Computed values

ZnNiPd2Sc4 [R-3m, No. 166], neutral palladium-site vacancy, 32-atom supercell, referenced to the pure elements by r2SCAN+rVV10 -> E_f 2.31 eV
Bi3AsTe3 (010) [P21/m, No. 11], 8.6 Å thick film by BLYP -> ionization potential 4.38 eV
Sn2Ni4Sr4SiGe5 [Cm, No. 8] by HSE06 (remark: doubtful: it includes the strain energy of another functional's geometry) -> mixing energy relative to Sr2Ni2SnSi3 and Sr2Ni2SnGe3 in the Cm structure 5.907 meV per atom
MnBaN3 (100) [Cmcm, No. 63], 6.2 Å thick film by PBEsol (remark: doubtful: the cells may differ in a second way, such as a distortion that only some of them made, so their differences needn't come from the stated change) -> film thickness measured between the outermost atomic centers 5.447 Å
AgScP2Se6 [P-31c, No. 163], two-dimensional crystal, 2 ML by HSE06+D3 -> calculated direct band gap 2.715 eV
Ge5Si5C2 [P1], neutral Li interstitial, 48-atom cell by r2SCAN -> electronic density of states near the Fermi level (within about 0.4 eV) 0.103 states/eV per atom
InCu6Ag [P-6m2, No. 187], neutral interstitial carbon atom, 24-atom supercell by r2SCAN -> electronic density of states near the Fermi level (within about 0.4 eV) 0.264 states/eV per atom
Cu4ScLa [P6/mmm, No. 191] by TM (remark: doubtful: it includes the strain energy of another functional's geometry) -> E_form -0.14 eV/atom
Zr2HfAl4C6 [R-3m, No. 166], neutral aluminum on the hafnium site, 52-atom supercell, referenced to the pure elements by PBEsol -> E_f 4.15 eV
Ir21Al2Cd [Immm] by PET-MAD-S 1.6 (machine-learned potential) -> volume 14.3 Å³ per atom
Ag3Pt, thin (010)-oriented layer, t_film ≈ 8 Å, surface ∥ parent {110}_cubic, outermost Ag → Cu by HISS -> electronic density of states near the Fermi level (within about 0.2 eV) 0.283 states/eV per atom
GaCoV3Se8 [R3m, No. 160], substitutional phosphorus impurity at the selenium site (next to 1 Ga and 3 V), 1-in-16 replacement by HSE06 -> total magnetic moment per cell 9 μB, maximum spin magnetic moment on a single atom 1.665 μB
AgAu2RhSc4 (10-10) [R-3m, No. 166], 4.1 Å thick film by PBEsol -> surface energy 1.45 J m-2
Ta2Se [P4/nmm, No. 129], substitutional zinc impurity at the tantalum site (14-fold site), 1-in-16 replacement by r2SCAN -> electronic density of states near the Fermi level (within about 0.4 eV) 0.513 states/eV per atom
SiN2 (110) [Pa-3, No. 205], 9.4 Å thick film by HSE06 -> electron affinity 4.41 eV
Co4ScY3Mg6 [Cm, No. 8] by HSE06 -> calculated Eg 0.00 eV
CsSiP2O7F [P21], Ge substituting for P (site 2 of 2), 1 in 8 by LDA (remark: doubtful: it includes the strain energy of another functional's geometry) -> substitution energy 5.18 eV
Al9TaTi2 (100) [C2/m, No. 12], 20.5 Å thick film by r2SCAN -> calculated Eg 0.00 eV
Cu2Pt3Mo (101) [P4/mmm, No. 123], 10.7 Å thick film by r2SCAN -> average nearest-neighbor distance 2.571 Å, film thickness measured between the outermost atomic centers 10.44 Å, shortest nearest-neighbor distance 2.447 Å
manganese pyrovanadate [P-1, No. 2], neutral vanadium-site vacancy, 66-atom supercell, referenced to the pure elements by r2SCAN+rVV10 (remark: doubtful: it includes the strain energy of another functional's geometry) -> E_f 8.57 eV
cadmium(II) oxide (001) [Fm-3m, No. 225], 16.5 Å thick film by PBEsol (remark: doubtful) -> vacuum work function 4.96 eV
Cs2Cu2SSe [Amm2] by PBEsol (remark: doubtful) -> harmonic average of the effective mass of holes over crystal directions 0.504 m_e
Ta3Zr2Si4 (010) [P21/c, No. 14], 13.6 Å thick film by PBEsol -> electronic density of states near the Fermi level (within about 0.2 eV) 0.486 states/eV per atom
TaZn8 [I4/mmm] by PBEsol -> electronic density of states near the Fermi level (within about 0.2 eV) 0.392 states/eV per atom, shear modulus (VRH average) 48.90 GPa, VRH Young's modulus 128.4 GPa, C11 177.8 GPa, C12 83.56 GPa, C13 84.34 GPa
PtHf4S10 [C2/m, No. 12], two-dimensional crystal, 1-layer-thick film by r2SCAN+rVV10 -> ionization potential 6.58 eV
Co2Ge3O8 (100) [C2/m, No. 12], 9.5 Å thick film by PBEsol -> vacuum work function 4.79 eV
Ni12Hf2P7 [P-6, No. 174], substitutional zirconium impurity at the hafnium site (18-fold site), 1-in-4 replacement by r2SCAN+SOC (remark: doubtful: it includes the strain energy of another functional's geometry) -> substitution energy -0.47 eV
Ga4Co2RuY (10-10) [R-3m, No. 166], 4.7 Å thick film by HSE12s (remark: doubtful) -> vacuum work function 3.78 eV
PdV2Ta3 [Cmmm, No. 65] by r2SCAN -> volume 15.9 Å³ per atom
GaCu2BaS4 [I-42m, No. 121] by PET-OMAD-S (machine-learned potential) -> shear modulus (VRH average) 24.26 GPa, VRH Young's modulus 64.66 GPa, C11 116.2 GPa, C12 67.24 GPa, C13 46.80 GPa, C33 65.64 GPa
ZrCuSi2 [P4/nmm] by PBEsol -> electronic density of states near the Fermi level (within about 0.2 eV) 0.428 states/eV per atom
Y4Mn3Re3Ni2Si8 [I-42m] by vdW-DF2 (remark: doubtful: it includes the strain energy of another functional's geometry) -> mixing energy relative to Y2Mn3NiSi4 and Y2Re3NiSi4 in the P-4m2 structure -0.066 meV per atom